Computed values

| crystal | space group | case | method | remark | result |
|---|---|---|---|---|---|
| Rb2CuAuCl2Br4 | I4/mmm | (100) surface, 7.4 Å film | DFT (PBEsol) | - | E_vac − E_VBM 6.18 eV |
| Nb3TiC2Ge2 | P3m1 | neutral C interstitial (C_i), 32-atom supercell | r2SCAN+SOC | - | density of states within about 0.4 eV of the Fermi energy 0.407 states/eV per atom |
| In2GeSTe2 | I4mm | As-for-S substitution (As_S), 1-in-5 replacement | rMS-RPBEl | doubtful: it includes the strain energy of another functional's geometry | energy of substitution 0.23 eV |
| perovskite rubidium calcium hydride | - | - | r2SCAN-L | - | directionally averaged hole effective mass (harmonic mean) 1.601 m_0 |
| MgCd2Sn3O6 | P1 | In-for-Cd substitution (In_Cd) (site 1 of 2), 1-in-4 replacement | r2SCAN+rVV10 | doubtful: it includes the strain energy of another functional's geometry | energy of substitution 0.66 eV |
| Pb2Zr3O8 | C2/m | - | HSE06 hybrid DFT | - | theoretical density 6.373 g/cc; mean nearest-neighbor separation 2.119 Å; lattice constant a 12.68 Å; unit cell dimension b 6.448 Å; lattice parameter c 5.542 Å; conventional unit cell angle β 110.2 ° |
| NbV3Te8 | R-3m | sheet, 1 layer | DFT-LDA | doubtful: the cells may differ in a second way, such as a distortion that only some of them made, so their differences needn't come from the stated change | E_vac − EF 4.81 eV |
| NpSi3 | P4/mmm | Sr-for-Np substitution (Sr_Np), 1-in-8 replacement | DFT (PBEsol) | - | energy of substitution 2.03 eV |
| Ca5InSi2 | Fmmm | neutral Ca-on-In antisite (Ca_In), 32-atom supercell | r2SCAN+SOC | - | density of states within about 0.4 eV of the Fermi energy 0.487 states/eV per atom |
| Ag2TeI4 | I4/m | (100) surface, 4.0 Å film | r2SCAN meta-GGA | - | E_surf 0.23 J m-2 |
| TaNb4VC3 | P3m1 | neutral Ta interstitial (Ta_i), 36-atom supercell | TM | - | density of states within about 0.4 eV of the Fermi energy 0.517 states/eV per atom |
| PdAu4Ag4 | I4/mmm | (100) surface, 8.6 Å film | r2SCAN meta-GGA | - | E_vac − EF 4.62 eV |